Calculated properties

* hcp Al (P6₃/mmc): PBEsol bulk modulus 79 GPa; vs experiment: Al (Fm-3m): bulk modulus 70 GPa (approximate)
* In3Ga3PSb5 (Pm): PET-MAD-S 1.6 (machine-learned potential) bulk modulus 48 GPa